Calculated properties

## Ti₄CN (space group Pmma), superlattice with 2/2 periodicity
r2SCAN meta-GGA results
mean distance from C to its 6 nearest neighbours: 2.096 Å